DFT results

r²SCAN+rVV10 predicts that a MnSn₃O₈(001) slab (Cmmm, orthorhombic) has a surface energy of 2.1 J/m². r2SCAN predicts that a Ga₈Al₇PbAs₁₅S(001) slab (Cm, monoclinic) has a surface energy of 0.6 J/m². r2SCAN gives a Sn₂Nb₂O₇(010) slab (Pc, monoclinic) a surface energy of 0.4 J/m². r2SCAN gives a CuBe₃(101̄1) slab (R3m, rhombohedral) a surface energy of 2.3 J/m². r2SCAN predicts that a Hf₂V₃Si(0001) slab (P6₃/mmc, hexagonal) has a surface energy of 2.3 J/m². PBEsol predicts that a Ti₂IrO₆(110) slab (P4₂/mnm, tetragonal) has a surface energy of 0.9 J/m². r2SCAN gives a pyrochlore Mn₂Sc₂O₇(111) slab (remark: may be polar) a surface energy of 1.6 J/m². r²SCAN+rVV10 predicts that the (012) surface of K2BeTiO4 (Pca21) has a surface energy of 0.7 J/m². r²SCAN+rVV10 gives the (3-10) surface of BeZr4Ta2Br12 (P-1) a surface energy of 0.2 J/m². r2SCAN gives a SrZr₂CN₂(011̄3) slab (P3̄m1, trigonal) a surface energy of 1.3 J/m². r2SCAN predicts that the (011) surface of AgZn3GaS5 (P1) has a surface energy of 0.4 J/m². r²SCAN+rVV10 predicts that a NbV₃O₁₀(001) slab (P4̄m2, tetragonal) has a surface energy of 0.2 J/m². r2SCAN predicts that a ScSbO₃(101̄1) slab (R3m, rhombohedral) (remark: may be polar) has a surface energy of 1.4 J/m². r2SCAN predicts that a Lu₂Re₃Al(101̄2) slab (P6₃/mmc, hexagonal) has a surface energy of 2.3 J/m². r²SCAN+rVV10 predicts that an YCdScTe₄(001) slab (Imma, orthorhombic) has a surface energy of 0.6 J/m². r2SCAN gives the (111) surface of Ir3PdSi2 (P-4m2) a surface energy of 2.2 J/m².